We ran BEEF-vdW on a neutral Sc monovacancy (V_Sc) in hexagonal Sc3Pd2NiSn3 [P-62m] (27-atom simulation cell, with respect to the elemental phases) (remark: doubtful: it includes the strain energy of another functional's geometry) and found that its E_form is 2.32 eV.

When an As atom occupying a Ge lattice site (As_Ge) in alpha-ThSi2-type lanthanum digermanide (1 out of 20) is calculated with r²SCAN, the electronic DOS in a window of about ±0.4 eV centered on the Fermi energy is 0.435 states/eV per atom.

We ran RS-DDH on a Mo atom occupying a Te lattice site (Mo_Te) in trigonal InSiTe3 [P-31m] (1 out of 18) (remark: doubtful) and found that its net spin magnetic moment per cell is 2 μ_B.

We ran PET-OMat-S (machine-learned potential) on the (1 0 0) face of tetragonal Fe4CoPt3 [I4/mmm] (thickness t = 9.4 Å) and found that its E_surf is 2.21 J/m².

We ran GGA-PBEsol on the (1 1 0) face of monoclinic K2PuCl6 [C2/m] (thickness t = 11.7 Å) and found that its largest single-site spin moment (m_max) is 3.949 μ_B.

When a Co atom occupying a Ru lattice site (Co_Ru) in monoclinic RuAgO4 [C2/c] (1 out of 4) is calculated with BLYP, the electronic DOS in a window of about ±0.4 eV centered on the Fermi energy is 0.462 states/eV per atom.

When trigonal RuNiSi [P3m1] is calculated with HISS, the electronic DOS in a window of about ±0.4 eV centered on the Fermi energy is 0.360 states/eV per atom.

We ran GGA-PBEsol on the (0 1 0) face of orthorhombic ZrMoGe [Pnma] (thickness t = 3.5 Å) and found that its E_surf is 2.28 J/m².